Si(100)-(2×1):Cl with Cl–Si–Si–Cl dimers, surface Si atom (bonded to Cl and 2 Si, and to O of the adsorbate; 1.9 Å below the adsorbate-free surface's top heavy atom) beside reacted HCOOH (inserted into a surface Si-Si bond), adsorbate coverage of 0.85 per nm² by r2SCAN ΔSCF on r2SCAN+rVV10 geometries (remark: other products may be lower) => core-level Si 2p3/2 binding energy (from the vacuum level of the adsorbate-free surface, calibrated to one measured line) 106.48 eV, core-level Si 2p3/2 binding-energy shift (relative to the substrate's own line) 1.56 eV, initial-state part of the Si 2p3/2 shift (relative to the substrate's own line) 0.99 eV, final-state (screening) part of the Si 2p3/2 shift (relative to the substrate's own line) 0.57 eV
dried a-SiO$_{2}$ with strained, exposed Si atoms and 1.4 free OH groups per nm², surface Si atom (bonded to 4 O, and to O of the adsorbate; 0.8 Å below the adsorbate-free surface's top heavy atom) beside intact adsorbed Hf(MeCp)2Me(OMe), adsorbate coverage of 0.69 per nm² by HSE06 ΔSCF on r2SCAN+rVV10 geometries (remark: its lab check passed, but had no case like this; one small patch, and a learned potential made the glass; the surface is metastable, as it has a lower form) => core-level Si 2p3/2 binding energy (from the vacuum level of the adsorbate-free surface, calibrated to one measured line) 108.94 eV, core-level Si 2p3/2 binding-energy shift (relative to the substrate's own line) 0.09 eV